Zn$_2$CdTe$_3$ (Cmc2$_1$, no. 36) was studied in HSE06 hybrid DFT, where its volume equals 31 Å³/atom.